Simulation summary

| crystal | symmetry | method | r2SCAN E$_{g}$ per unit mean electron effective mass [eV/mₑ] |
|---|---|---|---|
| Ag2SnTe2S | Cmc21 | r2SCAN+rVV10 | 1.78 |